First-principles data

Q: What does optB88-vdW//rev-vdW-DF2 give for AlBrI3 adsorbed on Al-terminated γ-TiAl(110) (remark: the same calculation in rev-vdW-DF2 missed its lab check)?
A: The formation energy (against Al(s), HBr(g), HI(g) and H2(g)) is -6.13 eV.

Task: estimate the HSE06-D3(BJ)//r2SCAN+rVV10 with a CCSD(T) cluster correction result for the reaction GeH3SiH3(g) → GeH3* + SiH3* (dissociative adsorption) at two bonded surface atoms (bare Si and bare Si) on otherwise H-terminated Si(110) (1.25 nm² cell) (remark: not checked against measurements).
Answer: adsorption energy before reaction (negative if bound) -0.55 eV and reaction energy (from the separated reactants to the product) -2.69 eV

Q: What does rev-vdW-DF2//r2SCAN+rVV10 give for the removal of one surface atom as GaF3(g) on rearranged form of fluorinated β-Ga2O3(010), with terminal F and bridging F, after replacing 4.4 O per nm² by 2 F each (1.37 nm² cell) (remark: not checked against measurements; a rebuilt layer, which a real surface needn't reach; an upper bound)?
A: The removal energy (at the easiest site found, with any ligands taken from the surface) is 3.49 eV.

Task: estimate the RPBE-D3//r2SCAN+rVV10 result for Si2Cl6 adsorbed on amorphous HfO2 with 6.7 OH per nm² (coverage 0.84 per nm², reacted: split into Si2Cl5 (on O) and Cl (unbound), 1 Si-Cl bond opened) (remark: not checked against measurements; one small patch, and a learned potential made the glass; other products may be lower).
Answer: reactive adsorption energy from the gas (negative if exothermic) -1.89 eV

Q: What does transition-state theory on optB88-vdW//r2SCAN+rVV10 give for the reaction Mo(NtBu)2(NMe2)2 → Mo(NtBu)2(NMe2)* + NMe2* (Mo(NtBu)2(NMe2)2 = bis(tert-butylimido)bis(dimethylamido)molybdenum) at a full inhibitor layer of (dimethylamino)trimethylsilane (bound by SiMe3(NMe2) → SiC5H14N* + ½ H2; 2.0 per nm²) on clean W(110) (1.48 nm² cell, gas at 10 Pa) (remark: not checked against measurements; an unconfirmed saddle; its electronic state is in doubt; the inhibitors move aside, over an unknown barrier; with estimated vibrations)?
A: The log10 of the rate constant of the reaction from the adsorbed state in s⁻¹ (250 °C) is -14.3.

Q: What does HISS give for N-doped amorphous In-Zn-O (one N_O, In:Zn = 1:3) (at an O site originally bonded to Zn at 1.98 Å, Zn at 2.03 Å, Zn at 2.04 Å, In at 2.06 Å) (remark: a learned potential made the glass; not checked against measurements, and a related check on crystals missed; a single hole may be bound too weakly; one site in one model)?
A: The effective correlation energy U is -0.13 eV.

Task: estimate the r2SCAN result for the 30 In atoms in amorphous indium gallium zinc oxide with an atomic ratio of In:Ga:Zn = 5:1:6 (defect-free, quenched sample 2) (remark: not checked against measurements; a learned potential made the glass).
Answer: standard deviation over atoms of the initial-state In 1s shift 0.32 eV, lowest initial-state In 1s binding-energy shift (relative to their mean) -0.62 eV and highest initial-state In 1s binding-energy shift (relative to their mean) 0.90 eV

Task: estimate the r2SCAN+rVV10//rev-vdW-DF2 result for a (10-12)-oriented surface of hexagonal tantalum disilicide [No. 181] (outer planes as cut: Si/TaSi/Ta/TaSi at depths of 0.0/0.4/0.8/1.3 Å) (remark: not checked against measurements).
Answer: surface energy (at mid-range chemical potentials) 2.99 J/m2